Compound & Space group & Functional & Remark & Energy of mixing ΔE_mix (reference states: MgSe and BaSe, both in space group Fm-3m) [meV/atom] \\
\hline
Ba3MgSe4 & Pm-3m & PBEsol & doubtful: the cell and its end members may not have kept one structure & 177.5 \\